Simulation summary

Task: estimate the transition-state theory on r²SCAN+rVV10 (no better than guessing on published processes) result for the initial uptake of MoO2Cl2 after the inhibitor butanethiol (100 Pa; a layer with a one-molecule gap in each cell wherever it stays) on clean C54-type TiSi$_{2}$(001) in comparison with amorphous HfO$_{2}$ at a surface OH concentration of 6.7 per nm² (P$_{prec}$ = 10 Pa) (remark: this method missed its lab check on sticking probabilities; first steps on ideal surfaces, not a film's selectivity; one patch of a glass that a learned potential made; the slab has a lower form; this approach missed its lab check on selectivity; uptake on TiSi2(001) is rough).
Answer: lg of the uptake rate on TiSi$_{2}$(001) relative to that on HfO$_{2}$, at 250 °C 0.0